Simulation summary

r²SCAN run on niobium(II) sulfide (P-3m1, #164), Au dopant on a Nb site (Au_Nb), sublattice concentration 1/18 finished: density of states within about 0.4 eV of the Fermi level = 0.534 states/eV per atom
HSE run on Sc3Si (Pnma, #62), neutral Sc vacancy (V_Sc) (12-fold site), periodic cell with 32 atoms finished: density of states within about 0.4 eV of the Fermi level = 0.806 states/eV per atom
r²SCAN+rVV10 run on La2FeSnO6 (R-3), (11-20) surface, 5.8 Å film (remark: not the ground state) finished: electron affinity = 3.92 eV
r²SCAN run on Zr4FeGa (P4/mcc), neutral Zr vacancy, 24-atom cell, from the pure elements finished: formation energy = 2.89 eV
r²SCAN run on cadmium(II) sulfide (Cm, #8), In dopant on a Cd site (In_Cd) (site 6 of 6), sublattice concentration 1/18 finished: lattice constant a = 7.228 Å, lattice constant b = 4.173 Å, lattice constant c = 20.55 Å, mean distance from the doped site to its 4 nearest neighbours = 2.538 Å, change in volume per atom = 1.020 %
HSE run on BiAs7Se12 (Pm, #6) finished: density = 5.105 g/cm³, mean distance to the nearest neighbour = 2.441 Å, lattice constant a = 11.30 Å, lattice constant b = 3.750 Å, lattice constant c = 12.91 Å, β of the conventional cell = 90.49 °
r²SCAN run on PtCuAl(11-20) (P-3m1, #164), 8.5 Å thin film finished: mean distance to the nearest neighbour = 2.523 Å, distance between the film's outermost nuclei = 6.372 Å, shortest distance between two atoms = 2.441 Å
PBEsol+DMFT run on Ir2RhAl4 (P2/m, #10) finished: largest lasting moment of a d shell in the paramagnet = 0.046 μB, largest instantaneous moment of a d shell = 1.084 μB, mass enhancement of the quasiparticles = 1.016
r²SCAN run on trinickel silicide(100) (I4/mmm, #139), 7.0 Å thin film finished: surface energy = 2.34 J/m2
GGA-PBEsol run on RhCo3Pt2(10-10) (P-3m1, #164), 9.2 Å thin film finished: work function = 5.04 eV
GGA-PBEsol run on MoRu4Co(11-20) (P-6m2, #187), 6.7 Å thin film finished: density of states within about 0.2 eV of the Fermi level = 1.389 states/eV per atom, spin polarisation near the Fermi level = -5.62 %, largest spin moment on one atom = 1.700 μB
r²SCAN run on Mg4IrRhSn2 (P-6m2), neutral Rh-on-Mg antisite (next to 1 Ir, 4 Mg, 3 Rh and 3 Sn), 32-atom cell, from the pure elements (remark: doubtful) finished: formation energy = 0.43 eV
r²SCAN+rVV10 run on Ca3Sn5GeP6 (Cm, #8) finished: density = 4.542 g/cm³, mean distance to the nearest neighbour = 2.684 Å, lattice constant a = 6.939 Å, lattice constant b = 12.02 Å, lattice constant c = 8.830 Å, β of the conventional cell = 105.2 °
HISS run on Sc2C (R-3m), (10-11) surface, 14.1 Å film (remark: doubtful: it includes the strain energy of another functional's geometry) finished: surface energy = 1.79 J/m2
r²SCAN+rVV10 run on Pt2Pd3Cu (P4/mmm), neutral Pt vacancy, 54-atom cell, from the pure elements (remark: doubtful: it includes the strain energy of another functional's geometry) finished: formation energy = 1.59 eV
r²SCAN run on Ga6AlAs7 (R3), neutral Ga-on-As antisite (site 3 of 3), 42-atom cell, from the pure elements (remark: doubtful) finished: formation energy = 2.55 eV
GAM run on Hf2Pt2AlSb (Fdd2, #43), neutral Hf-on-Pt antisite defect (Hf_Pt), 24-atom supercell, referenced to the pure elements finished: formation energy = 5.95 eV
LDA run on ScRhPtZn (F-43m, #216) (remark: doubtful: it includes the strain energy of another functional's geometry) finished: formation energy = -0.89 eV/atom
GGA-PBEsol run on CaNiGa2(110) (Cmcm, #63), 11.2 Å thin film finished: work function = 4.45 eV
r²SCAN run on Sc3NiAu2 (P-3m1), (10-10) surface, 12.1 Å film finished: work function = 3.38 eV
GGA-PBEsol run on Ag2HgSe2 (C2/m, #12), neutral Se vacancy (V_Se), 35-atom supercell, referenced to the pure elements finished: formation energy = 1.31 eV
r²SCAN run on PbSnS2 (C2/m, #12) finished: lattice constant a = 7.218 Å, lattice constant b = 4.167 Å, lattice constant c = 27.34 Å
GGA-PBEsol run on FeNi2S4 (I4_1/amd, #141), neutral Fe-on-S antisite defect (Fe_S), periodic cell with 28 atoms finished: density of states within about 0.4 eV of the Fermi level = 0.584 states/eV per atom, spin polarisation near the Fermi level = -8.68 %, net spin moment of the cell = 4.815 μB, largest spin moment on one atom = 3.059 μB
HSE run on MgBePb2As4 (I-4) finished: mean electron effective mass = 0.04 m_e